r²SCAN+rVV10//rev-vdW-DF2 gives CH3CHI adsorbed on the (0001) surface of ruthenium precovered with 1.3 dmbd per nm² (1.59 nm² cell, dmbd: 2,3-dimethylbutadiene) (remark: the same calculation in rev-vdW-DF2 missed its lab check on clean surfaces; the clean surface's cell may differ in width) an adsorption energy relative to that on the clean surface (positive = destabilized) of 0.17 eV. optB88-vdW//rev-vdW-DF2 predicts that NH3 adsorbed on Mo(321) precovered with 2.4 (Cp) per nm² (1.67 nm² cell) (remark: the same calculation in rev-vdW-DF2 missed its lab check on clean surfaces; the layer has a lower arrangement that the search missed; the clean surface's cell may differ in width) has an adsorption energy relative to that on the clean surface (positive = destabilized) of 0.49 eV.